- Sr2RhAuIn4 in Amm2, orthorhombic: r²SCAN DOS at EF 0.43 per eV per atom
- LiGdS2 in R-3m, rhombohedral: r²SCAN max. atomic-sphere spin moment ms 6.96 Bohr magnetons
- Y5Sn3Ge in P63/mcm: r²SCAN Y–Ge nearest-neighbor distance 2.84 angstrom, Y–Sn nearest-neighbor distance 3.18 angstrom
- Sr4Au3In in Pmm2: r²SCAN imaginary part of the interband dielectric function at 0.5 eV 71, imaginary part of the interband dielectric function at 0.75 eV 44, imaginary part of the interband dielectric function at 1 eV 29, imaginary part of the interband dielectric function at 1.25 eV 18, imaginary part of the interband dielectric function at 1.5 eV 13, imaginary part of the interband dielectric function at 2 eV 7.3
- Cr3RuN in Pm-3m: r²SCAN (remark: metallic, and in good metals electrons carry most of the heat) K/μ 1.48, speed of longitudinal sound waves 6.38 km s⁻¹, transverse sound velocity 3.80 km s⁻¹, mean sound speed 4.21 km s⁻¹, Debye temperature (ΘD) 551 K, minimum phonon thermal conductivity 1.5 W m-1 K-1
- Sc6InAl5 in Immm, orthorhombic: r²SCAN mean Bader charge on scandium atoms 1.29 e, mean Bader charge on indium atoms -1.35 e, mean Bader charge on aluminum atoms -1.27 e
- RbNbO3 in P-1: HSE06 computed smallest direct band-gap energy Eg,dir 5.07 eV, computed energy gap including spin-orbit interaction 5.07 eV
- Rb2Pu2Br7 in Cmmm: r2SCAN+U net magnetic moment μ 1.0 Bohr magnetons per atom
- GdCuOTe in P4/nmm, tetragonal: r²SCAN me* in the ab plane 2.4 m0, electron effective mass me* along the c direction 0.91 m0
- CsFeInH6 in P312, trigonal: r²SCAN r²SCAN energy gap without spin-orbit interaction 1.70 eV
- LaCu2Al in R-3m, rhombohedral: r²SCAN elastic constant C11 147 GPa, elastic constant C12 50.7 GPa, elastic constant C13 53.0 GPa, elastic constant C33 97.6 GPa, elastic constant C44 15.7 GPa, elastic constant C14 -4.9 GPa
- La2RhZn3 in Pmm2, orthorhombic: r²SCAN ⟨V_Bader⟩(La) 23.2 Å^3, ⟨V_Bader⟩(Rh) 24.9 Å^3, ⟨V_Bader⟩(Zn) 21.2 Å^3
- Ba3Zr2O7 in I4/mmm, tetragonal: GW (G0W0@r2SCAN) computed energy band gap 5.2 eV
- KHg2InS4 in I222: r2SCAN+rVV10 mh* along b 1.1 m0, hole effective mass along the c axis 2.5 m0, hole effective mass along the a axis 3.9 m0
- SrSn2F11 in Cmmm, orthorhombic: HSE06 computed energy band gap 4.5 eV
- Nb6Ru5Cu in Immm, orthorhombic: r²SCAN DOS at EF 0.90 per eV per atom
- La3Mg2Au3Al in Amm2: r²SCAN bare intraband plasma frequency ħω_p 3.18 eV, lowest of the three principal unscreened plasma energies 2.41 eV, lowest plasmon energy 11.56 eV, localised surface plasmon Q factor (−ε1/ε2) for 633 nm light 0.31, solar energy absorption of an opaque layer 39 %, visible light transmittance of a 10 nm film 27 %
- Rb2YUS4 in P2/m, monoclinic: r2SCAN+rVV10 average volume per atom 28 Å^3/atom
- C10H4I2O3 in P-1, triclinic: r2SCAN+rVV10 K/μ 2.09, speed of longitudinal sound waves 2.89 km s⁻¹, transverse sound velocity 1.56 km s⁻¹, mean sound speed 1.74 km s⁻¹, Debye temperature (ΘD) 220 K, minimum phonon thermal conductivity 0.60 W m-1 K-1
- ZrTiBi4 in I422, tetragonal: r2SCAN+rVV10 ρλ along the worst axis 61.0 ×10⁻¹⁶ Ω m²
- LaNiSn in P-62m: r²SCAN spectral position of the reflectivity minimum 610 nm, reflectivity at the bottom of the spectral dip 50 %
- NaLiMn2F6 in R3, rhombohedral: r2SCAN+U shifted to the HSE06 gap direct-transition absorption onset at α = 1 × 10⁴ cm⁻¹ 6.19 eV, computed blueshift of the absorption onset from the bandgap 0.92 eV, direct-transition absorption onset at α = 10 × 10⁴ cm⁻¹ 6.93 eV, α_dir(589 nm) 0.00 per μm, theoretical maximum power conversion efficiency of a 0.5 μm thick solar cell from direct absorption 0.0 %
- RbAmO2(CO3) in P63/mmc, hexagonal: r²SCAN rigidity modulus 19.7 GPa, Young's modulus (Y) 49.7 GPa, Poisson's ratio (μ) 0.26, calculated density 5.80 g cm⁻³, bulk modulus −V(∂P/∂V) 24.4 GPa, A^U 1.7
- SrAgAlF6 in P-31c, trigonal: r²SCAN average volume per atom 14 Å^3/atom
- Hf3Au4Ge2 in P-62m, hexagonal: r²SCAN formation energy per atom -0.5 eV atom⁻¹
- Ga5As3Se3 in Pmm2: r2SCAN+rVV10 shifted to the HSE06 gap computed blueshift of the absorption onset from the bandgap 0.52 eV, direct-transition absorption onset at α = 10 × 10⁴ cm⁻¹ 2.98 eV, α_dir(589 nm) 2.1 per μm, theoretical maximum power conversion efficiency of a 0.5 μm thick solar cell from direct absorption 19.3 %
- Sc2RuCu in P4/mmm, tetragonal: r²SCAN reflectance (λ = 450 nm) 45 %, reflectance (λ = 550 nm) 48 %, reflectance (λ = 633 nm) 53 %, reflectance (λ = 650 nm) 53 %
- KAl2O2(PO4) in C2/c: HSE06 computed smallest direct band-gap energy Eg,dir 6.59 eV, computed energy gap including spin-orbit interaction 6.51 eV
- B2 YAl: r²SCAN perceptual lightness L* 83, a* value -1, b* 3, C*ab 3
- Fe2P2O7 in P21/c, monoclinic: r2SCAN+U K/μ 1.95, speed of longitudinal sound waves 6.70 km s⁻¹, transverse sound velocity 3.70 km s⁻¹, mean sound speed 4.12 km s⁻¹, Debye temperature (ΘD) 550 K, minimum phonon thermal conductivity 1.6 W m-1 K-1
- Co2Ir3 in R-3m, rhombohedral: r²SCAN computed energy band gap 0.0 eV
- ReH6Cl12 in P-1, triclinic: r2SCAN+rVV10 shifted to the HSE06 gap n(0) 2.25, ion-clamped dielectric constant 5.07, refractive index n (λ = 589 nm) 2.29, long-wavelength birefringence 0.513, birefringence Δn at 589 nm 0.388, direct-transition absorption onset at α = 1 × 10⁴ cm⁻¹ 1.09 eV